We ran scalar-relativistic PBE0 on an isolated pair of neutral B and Mn atoms (lowest electronic state found, relative to the separate atoms) (remark: not checked against measurements) and found that its interatomic potential energy U(r) at r = 1.4 Å is 0.722 eV, its interatomic potential energy U(r) at r = 1.5 Å is -0.171 eV and its interatomic potential energy U(r) at r = 1.6 Å is -0.864 eV.
When gaseous Ni(SiH3)(acac) (acac: acetylacetonate) is calculated with r²SCAN-D4//ωB97X-D3(BJ) (remark: the singlet is spin-contaminated, so the true gap may be twice this), the singlet–triplet gap (ES − ET) is 31.2 kJ/mol.
We ran optB88-vdW//rev-vdW-DF2 on the reaction Ni(Me-amd)2(g) + 2/3 Si3H8(g) → NiSi2(s) + HMe-amd(g) + CH3NCCH2(g) + CH2NH(g) + 8/3 H2(g) (HMe-amd: N,N'-dimethylacetamidine, Me-amd: N,N'-dimethylacetamidinate) (remark: this method missed its lab check, putting depositions too far uphill) and found that its reaction energy without zero-point or thermal corrections is 0.40 eV, its thermodynamic driving force as ΔG of reaction at 200 °C, each gas at 1 bar is -2.29 eV, its thermodynamic driving force as ΔG of reaction at 300 °C, each gas at 1 bar is -2.80 eV and its thermodynamic driving force as ΔG of reaction at 400 °C, each gas at 1 bar is -3.30 eV.
We ran transition-state theory on r²SCAN+rVV10 on tetrakis(dimethylamido)molybdenum adsorbed on a full inhibitor layer of aniline (bound by aniline → C6H6N* + ½ H2; 2.0 per nm²), less one molecule per cell, on bare W(110) (1.48 nm² cell) (remark: not checked against measurements; with estimated vibrations) and found that its activation energy of non-dissociative desorption at 250 °C (Arrhenius) is 2.99 eV, its log10 A (s⁻¹), molecular desorption, 250 °C is 23.1, its 150 °C rate constant for desorption as the intact molecule, as log10(k/s⁻¹) is -12.5, its 250 °C rate constant for desorption as the intact molecule, as log10(k/s⁻¹) is -5.7 and its 350 °C rate constant for desorption as the intact molecule, as log10(k/s⁻¹) is -1.1.
When the etch step (*N)2SiF2 + H2O(g) → (*N)SiF2(OH) + *NH (H2O breaking the Si-N back bond; once the site has reacted with 1 HF) on amorphous Si3N4 with 4.3 F and 4.3 NH per nm² (initial first coordination shell of one Si: F at 1.58, 1.58 Å and N at 1.73, 1.74 Å, in-plane cell area 1.16 nm²) is calculated with ωB97M-V//r²SCAN+rVV10 (remark: not checked against measurements; one patch of a glass that a learned potential made; one site of one small amorphous model; the surface is metastable, as it has a lower form), the adsorption energy before reaction (negative if bound) is -0.52 eV and the energy of reaction at the most stable site found, referenced to the separated reactants is -1.21 eV.
We ran a collision-limit estimate on r²SCAN-D4//PBE0-D3(BJ) with Lindemann falloff on the gas-phase reaction O3 → O2 + O (remark: not checked against measurements) and found that its upper-limit log10 k (k in s⁻¹) at 300 °C with 100 Pa of N2 as bath gas is 0.2.
We ran scalar-relativistic PBE0 on an isolated pair of neutral Sc and Pd atoms (lowest electronic state found, relative to the separate atoms) (remark: not checked against measurements) and found that its interatomic potential energy U(r) at r = 0.25 Å is 9968.9 eV, its interatomic potential energy U(r) at r = 0.3 Å is 6624.0 eV, its interatomic potential energy U(r) at r = 0.35 Å is 4444.2 eV, its interatomic potential energy U(r) at r = 0.4 Å is 3105.4 eV, its interatomic potential energy U(r) at r = 0.45 Å is 2239.3 eV and its interatomic potential energy U(r) at r = 0.5 Å is 1653.7 eV.
We ran r2SCAN on La on Ti's site in a stack of monoclinic HfO2(001) between Ti3AlC(001) electrodes (in the outermost electrode layer at interface 1, site coordinated by 4 Al, 1 C and 1 O, areal density 7.5×10¹³ cm⁻²) (remark: one site in one model; only its sign was checked against measurements) and found that its ΔSBH for electrons (positive = increase in effective work function) is 0.11 eV.
We ran LC-ωPBE-D3(BJ)/SMD//B3LYP-D4 on the attack of aqueous F⁻ that breaks the Si–Si bond of the SiGe cluster model SiH(GeH3)2-SiH3 (3 additional explicit water molecules, 1 M etchant, associative mechanism) (remark: this method missed its lab check) and found that its Gibbs free energy of association of the separated reactants into the reactant complex at 25 °C is 37.7 kJ/mol, its Gibbs free energy of the first intermediate (adduct) relative to the separated reactants at 25 °C is 64.3 kJ/mol, its relative free energy of the bond-cleaved second intermediate bearing a new group on its center (25 °C, sum of isolated reactants set to zero) is 128.1 kJ/mol, its G_rel of TS3 (Si–O formation + H transfer, 25 °C, zero at isolated reactants) is 132.6 kJ/mol and its ΔG(separated reactants → product complex) at 25 °C is 3.4 kJ/mol.
When the reaction 3 Ir(EtCp)(cod)(g) + 5/3 Si3H8(g) → Ir3Si5(s) + 3 cyclo[C(CHCH3)CHCHCHCH](g) + 3 CHCCCH(g) + 6 C2H2(g) + 103/6 H2(g) (cod: 1,5-cyclooctadiene) is calculated with rev-vdW-DF2 (remark: this method missed its lab check, putting depositions too far uphill), the reaction energy without zero-point or thermal corrections is 26.17 eV, the thermodynamic driving force as ΔG of reaction at 200 °C, each gas at 1 bar is 5.56 eV, the thermodynamic driving force as ΔG of reaction at 300 °C, each gas at 1 bar is 2.00 eV and the thermodynamic driving force as ΔG of reaction at 400 °C, each gas at 1 bar is -1.61 eV.
We ran r²SCAN+rVV10 on the reaction MoCl5 → MoCl4* + Cl* on amorphous SiO2 with 4.1 F per nm² (1.45 nm² cell) (remark: one patch of a glass that a learned potential made; the slab has a lower form) and found that its Cl–Si separation at the saddle point for the bond that forms is 2.33 Å, its Si–O separation at the saddle point for the bond that breaks is 2.26 Å and its lower limit on the imaginary-mode wavenumber at the TS is 162 1/cm.
We ran ωB97X-D3(BJ) on gaseous CoClBr (name: bromochlorocobalt) and found that its zero point energy (ZPE) is 0.055 eV.
We ran LDA on the P21/c monoclinic phase of HfO2 with Sc dopants at 18.8% of cation sites and charge-neutralizing O vacancies at 4.69% of sites (zero stress, one Hf26Sc6O61 special quasirandom structure (SQS)) (remark: not checked against measurements) and found that its short lattice constant of the pseudocubic cell is 5.074 Å, its intermediate axis length of the pseudocubic unit cell is 5.109 Å and its pseudocubic long-axis length is 5.209 Å.
We ran r2SCAN on a Zn atom (neighbours O at 1.90, 1.92 and 2.11 Å; nearest metal Zn at 2.74 Å; 1.64 Å from the defect) with the most spin in its sphere at an O vacancy (charge +1; the missing O was bonded to 1 Ga and 3 Zn; nearest metals Zn at 1.6 Å, Zn at 1.9 Å, Zn at 2.2 Å, Ga at 3.2 Å and Zn at 3.2 Å) in amorphous Ga-Zn oxide (Ga:Zn = 1:2) (remark: not checked against measurements; a learned potential made the glass; the isotropic part lacks core polarization; this form is never the stable one in HSE06) and found that its isotropic part of the ⁶⁷Zn hyperfine interaction is 237 MHz, its principal value of A(⁶⁷Zn) with the smallest magnitude is 225 MHz, its zinc-67 principal hyperfine parameter A of intermediate magnitude is 231 MHz and its principal value of A(⁶⁷Zn) with the largest magnitude is 256 MHz.
When the gas-phase dissociative ionization e⁻ + InF3(NHMe2) → InF3⁺ + HNMe2 + 2 e⁻ is calculated with PBE0-D3(BJ)//ωB97X-D3(BJ) (remark: not checked against measurements), the thermochemical onset at 0 K is 14.39 eV.
We ran HSE06 ΔSCF on an O atom (bonded to 2 Si at 1.64 Å with an angle of 176°; 1.0 Å from the defect's centre; 1.0 Å into the Si from the interface) at a Si vacancy (charge -2; 0.6 Å into the Si from the interface) in a stack of Si4O5N2 layer on the (001) surface of silicon (remark: atoms' shifts narrowly missed their lab check; one small model of the interface; atoms move off their sites; includes this model's interface dipole) and found that its EB − ⟨EB⟩ for O 1s (average taken inside the amorphous Si4O5N2 without the defect) is -2.01 eV.